First-principles data

According to r2SCAN meta-GGA, orthorhombic ZrAgAl (No. 63) has a worst-axis ρ_0λ of 48.2 ×10⁻¹⁶ Ω m².

At the r2SCAN meta-GGA level, rhombohedral NaLi2AlH6 (No. 146) shows an ab-plane effective electron mass of 0.78 m_e and a m_e* along c of 0.32 m_e.

According to r²SCAN+rVV10, tetragonal Ca2La4Sb3N2 (No. 139) has an intraband plasma frequency of 1.84 eV, a square root of the mean-square Fermi velocity of 3.59 ×10⁵ m/s, a ρλ of 55.9 ×10⁻¹⁶ Ω m², a plasma frequency along the direction where it is lowest of 0.51 eV, a maximum plasma frequency of 2.23 eV and a ρ_0λ along the best axis of 38.3 ×10⁻¹⁶ Ω m².

According to r2SCAN meta-GGA, tetragonal Sc3Ga2 (No. 140) has a closest Ga–Ga contact distance of 2.64 Å and a closest Sc–Ga contact distance of 2.73 Å.

According to r²SCAN+rVV10, trigonal ordered Rb0.5K0.5ZnSb (No. 164) has a main component V_zz of the EFG tensor at Rb of -3.01 ×10²¹ V/m², a rubidium electric field gradient (EFG) asymmetry parameter of 0.00, a magnitude of C_Q(Rb) of 9.70 MHz, a highest Rb NQR frequency of 4.85 MHz, a main component V_zz of the EFG tensor at K of -0.63 ×10²¹ V/m² and a potassium electric field gradient (EFG) asymmetry parameter of 0.00.

According to r2SCAN meta-GGA, cubic Ta6GaSb (No. 200) has a Ta 5d PDOS at E_F (states/eV/Ta atom) of 1.44, a Ga 4s PDOS at E_F (states/eV/Ga atom) of 0.029, a Ga 4p PDOS at E_F (states/eV/Ga atom) of 0.31, a Sb 5s PDOS at E_F (states/eV/Sb atom) of 0.025 and a Sb 5p PDOS at E_F (states/eV/Sb atom) of 0.17.

According to r²SCAN+SOC, monoclinic Ba3PoO6 (No. 14) has a VB spin splitting of 0.00 meV, a valence-band spin-splitting coefficient α of 0.00 eV Å, a spin-splitting energy ΔE (CB) of 0.00 meV and a CB spin-splitting coefficient α of 0.00 eV Å.

According to r²SCAN shifted to the HSE06 gap, YbF3 (Pnma) has a refractive index along the a axis at 589 nm of 1.55, a b-axis refractive index at 589 nm of 1.52 and a refractive index n_c at 589 nm of 1.51. In the lab, YbF3 (Pnma) shows a refractive index of 1.48 (at 2200 nm).